Simulation summary

Calculations on trigonal Co-Cu-Al compound CoCuAl (P3m1) with PET-OMat-S (machine-learned potential) yield an elastic stiffness c44 of 53.98 GPa, a Poisson's ratio ν_H in the Hill approximation of 0.326, a polycrystalline longitudinal sound velocity of 5.510 km/s, a shear sound speed (polycrystalline) of 2.799 km/s and a Θ_D (elastic) of 403.6 K.
Calculations on rhombohedral GaInSeTe (R3m) with LDA yield an elastic stiffness c44 of 8.38 GPa.
Calculations on alpha-trigermanium tetranitride with PET-OMAD-S (machine-learned potential) yield an elastic stiffness c44 of 80.42 GPa.
With SevenNet-0 (machine-learned potential), we obtain for Ba2ZnS3 (P-6) an elastic stiffness c44 of 6.77 GPa, a Poisson's ratio ν_H in the Hill approximation of 0.344, a polycrystalline longitudinal sound velocity of 3.374 km/s, a shear sound speed (polycrystalline) of 1.645 km/s and a Θ_D (elastic) of 164.1 K.
With r2SCAN, we obtain for WS3 (Pm-3m) an elastic stiffness c44 of 24.31 GPa, a Poisson's ratio ν_H in the Hill approximation of 0.312, a polycrystalline longitudinal sound velocity of 5.904 km/s, a shear sound speed (polycrystalline) of 3.087 km/s and a Θ_D (elastic) of 350.0 K.
Calculations on rhombohedral Li-Ni-Ga compound Li2Ni3Ga (R-3m) with PET-OMat-S (machine-learned potential) yield an elastic stiffness c44 of 43.41 GPa, a Poisson's ratio ν_H in the Hill approximation of 0.284, a polycrystalline longitudinal sound velocity of 5.394 km/s, a shear sound speed (polycrystalline) of 2.961 km/s and a Θ_D (elastic) of 416.9 K.
With MACE-MPA-0 (machine-learned potential), we obtain for trigonal molybdenum chromium carbide (MoCrC2) (P-3m1) an elastic stiffness c44 of 205.1 GPa, a Poisson's ratio ν_H in the Hill approximation of 0.291, a polycrystalline longitudinal sound velocity of 9.370 km/s, a shear sound speed (polycrystalline) of 5.090 km/s and a Θ_D (elastic) of 798.7 K.
With PET-MAD-S 1.6 (machine-learned potential), we obtain for trigonal Nb4CAs3 (P3m1) an elastic stiffness c44 of 147.0 GPa, a Poisson's ratio ν_H in the Hill approximation of 0.254, a polycrystalline longitudinal sound velocity of 6.314 km/s, a shear sound speed (polycrystalline) of 3.624 km/s and a Θ_D (elastic) of 475.9 K.